According to PET-OMAD-S (machine-learned potential), P substituting for B in Pd2B [Pnnm] (1 in 8) has a substitution energy E_sub of 0.01 eV.
At the LDA level, a Ga dopant on a Si site (12-fold site) in Ti10Si7 [P-31m] (1 of 14 replaced) shows a density of states within about 0.4 eV of the Fermi energy of 0.777 states/eV per atom.